DFT results

According to PBE+D3(BJ), the (101̄0) facet of GaN (11.2 Å film) has a calculated direct band gap of 1.485 eV. Experiment gives bulk GaN (P63mc) a band gap of 3.3 eV (298 K).

At the optB88-vdW level, the (112̄0) facet of rhombohedral PbSSeSn (space group R3m) (6.4 Å film) (remark: doubtful: it includes the strain energy of another functional's geometry) shows a surface energy σ of 0.57 J/m2.

According to PET-OMat-S (machine-learned potential), neutral Sb on the Ni site in tetragonal La₂NiSb₄Zn (space group P4̄m2) (32-atom cell, from the pure elements) has a formation energy of 2.24 eV.

At the GGA-PBE level, the (010) facet of orthorhombic ordered In₀.₈Ga₀.₂P₀.₂As₀.₈ (space group Imm2) (8.4 Å film) shows a calculated direct band gap of 0.814 eV.